{"formula": "SnGe₂CSi₈", "sg": "C2", "xc": "DFT (LDA)", "formation energy [eV per atom]": 0.18}
{"formula": "MgZnSe2", "sg": "P63mc", "xc": "PET-OMat-S (machine-learned potential)", "elastic constant C44 [GPa]": 17.25}
{"formula": "PbSiC₂", "sg": "P3m1", "xc": "DFT-PBEsol", "lattice constant a [Å]": 3.384, "lattice constant c [Å]": 16.90}
{"formula": "Ni₂TlS₂(101) surface", "sg": "I4/mmm", "case": "film thickness 7.1 Å", "xc": "DFT-r2SCAN", "work function [eV]": 4.90}
{"formula": "tetragonal SrRuO₃", "sg": "I4/mcm", "case": "N substitutional on O (6-fold site), doped with 4.17% nitrogen", "xc": "DFT-r2SCAN", "density of states within about 0.4 eV of the Fermi level [states/eV per atom]": 0.270, "spin polarisation near the Fermi level [%]": -78.08, "net spin moment of the cell [μB]": 13.01, "largest spin moment on one atom [μB]": 1.531}
{"formula": "CoNiCu", "sg": "I4mm", "xc": "PET-OMat-S (machine-learned potential)", "remark": "without LO-TO splitting", "highest zone-center phonon [cm⁻¹]": 263}
{"formula": "TaNbP2", "sg": "Pc", "xc": "DFT-HSE06", "calculated gap between filled and empty levels [eV]": 0.071}
{"formula": "WGeSi(110) surface", "sg": "I4mm", "case": "film thickness 4.6 Å", "xc": "DFT-PBE", "remark": "doubtful: it includes the strain energy of another functional's geometry", "surface energy [J/m²]": 1.84}
{"formula": "Al₂Ga₂SiO₈", "sg": "C2/m", "case": "Sn substitutional on Ga, site fraction 1/4", "xc": "DFT-r2SCAN", "remark": "doubtful: it includes the strain energy of another functional's geometry", "substitution energy [eV]": 3.85}
{"formula": "monoclinic HfO₂(010) surface", "sg": "P2₁/c", "case": "film thickness 5.2 Å", "xc": "DFT-r2SCAN", "ionization energy [eV]": 4.01}
{"formula": "hexagonal Y₂O₂S", "xc": "MACE-MPA-0 (machine-learned potential)", "volume [Å³ per atom]": 16.7}
{"formula": "Lu4MgHgS8", "sg": "F-43m", "xc": "SevenNet-l3i5 (machine-learned potential)", "bulk modulus [GPa]": 65}
{"formula": "WMoSi4", "sg": "C2/m", "case": "neutral Si-on-W antisite, 36-atom cell", "xc": "DFT-PBEsol", "density of states within about 0.4 eV of the Fermi level [states/eV per atom]": 0.253}
{"formula": "ordered Zr₀.₅Ti₀.₅O₂(100) surface", "sg": "I4̄m2", "case": "film thickness 3.9 Å", "xc": "r2SCAN+D3(BJ)", "surface energy [J/m²]": 0.89}
{"formula": "ordered W₀.₅Mo₀.₅Se₂", "sg": "Pmmn", "case": "two-dimensional crystal, 2L", "xc": "HSE06@PBE", "ionization energy [eV]": 5.16}
{"formula": "δ-HfN", "case": "neutral N interstitial, calculated in a cell of 32 atoms", "xc": "DFT-r2SCAN", "density of states within about 0.4 eV of the Fermi level [states/eV per atom]": 0.277}